DFT results

We ran r2SCAN on r2SCAN+rVV10 geometries on a C atom (bonded to O and W, and to 3 Mo of the surface; C-O 1.36 Å, C-W 2.46 Å, C-surface Mo 2.03 to 2.30 Å; one of 2 alike) of intact adsorbed W(CO)6 on clean Mo(110) (surface coverage 0.89 nm⁻²) (remark: partly dissociated, with a bond stretched by over 18%) and found that its Bader charge of C (ground state) is -0.23 e, its Bader charge of C (with the core hole, counting its charge) is -0.73 e, its adsorbate's gain of Bader electrons with the core hole (which overstates the charge transfer) is 1.06 and its range of the initial-state C 1s shifts over the like atoms (highest less lowest) is 0.10 eV.
When a C atom (in a molecule with no bond to the surface; bonded to 3 F and C; one of 2 alike) of intact adsorbed hexafluoroacetylacetone (enol) on α-cristobalite SiO2(101) with 4.9 single silanols per nm² (coverage 0.61 per nm²) is calculated with r2SCAN on r2SCAN+rVV10 geometries, the Bader charge of C (ground state) is 1.88 e, the Bader charge of C (with the core hole, counting its charge) is 0.92 e, the adsorbate's gain of Bader electrons with the core hole (which overstates the charge transfer) is 0.05 and the range of the initial-state C 1s shifts over the like atoms (highest less lowest) is 0.23 eV.
We ran r2SCAN on r2SCAN+rVV10 geometries on a C atom (bonded to 3 H and Si; one of 3 alike) of intact adsorbed SiMe3(OH) on clean Ru(0001) (surface coverage 0.99 nm⁻²) and found that its Bader charge of C (ground state) is -0.78 e, its Bader charge of C (with the core hole, counting its charge) is -1.45 e, its adsorbate's gain of Bader electrons with the core hole (which overstates the charge transfer) is 0.32 and its range of the initial-state C 1s shifts over the like atoms (highest less lowest) is 0.19 eV.
When a C atom (bonded to 3 H and C) of intact adsorbed C2H6 on bare C54-TiSi2(001) (coverage 0.64 per nm²) is calculated with r2SCAN on r2SCAN+rVV10 geometries (remark: the thin slab distorts; the surface is metastable, as it has a lower form), the Bader charge of C (ground state) is 0.00 e, the Bader charge of C (with the core hole, counting its charge) is -1.12 e and the adsorbate's gain of Bader electrons with the core hole (which overstates the charge transfer) is 0.29.
When a C atom (in C3H6O2; bonded to 2 H and 2 C) of reacted EtCOOH (inserted into a surface Si-Si bond) on Si(100)-2×1 surface saturated with H–Si–Si–OH dimers, all oriented the same way within a row (surface coverage 0.85 nm⁻²) is calculated with r2SCAN on r2SCAN+rVV10 geometries (remark: other products may be lower), the Bader charge of C (ground state) is 0.04 e, the Bader charge of C (with the core hole, counting its charge) is -1.05 e and the adsorbate's gain of Bader electrons with the core hole (which overstates the charge transfer) is 0.23.
When a C atom (bonded to 3 H and Si; one of 2 alike) of intact adsorbed SiMe2(NMe2)2 on clean TiN(100) (surface coverage 0.86 nm⁻²) is calculated with r2SCAN on r2SCAN+rVV10 geometries (remark: the hole is probably overscreened in this small cell), the Bader charge of C (with the core hole, counting its charge) is -1.52 e and the adsorbate's gain of Bader electrons with the core hole (which overstates the charge transfer) is 0.68.
When a C atom (in C6MoO6; bonded to O and Mo, and to N of the surface) of reacted Mo(CO)6 (turned into C6H2MoNO6 (with NH2 from the slab, on Si)) on amorphous Si₃N₄ (NH₂: 4.3 nm⁻², NH: 4.3 nm⁻²) (surface coverage 0.86 nm⁻²) is calculated with r2SCAN on r2SCAN+rVV10 geometries (remark: one small patch, and a learned potential made the glass; the surface is metastable, as it has a lower form; other products may be lower), the Bader charge of C (ground state) is 1.05 e.
We ran r2SCAN on r2SCAN+rVV10 geometries on a C atom (in C9H24HfN3; bonded to 2 H, N and C; one of 3 alike) of the adsorbed product of the step Hf(NEtMe)4 → Hf(NEtMe)3* + NEtMe* on clean monoclinic HfO₂(1̄11) surface (surface coverage 0.76 nm⁻²) (remark: the product may have lower forms) and found that its Bader charge of C (ground state) is 0.41 e, its Bader charge of C (with the core hole, counting its charge) is -0.74 e, its adsorbate's gain of Bader electrons with the core hole (which overstates the charge transfer) is 0.21 and its range of the initial-state C 1s shifts over the like atoms (highest less lowest) is 0.25 eV.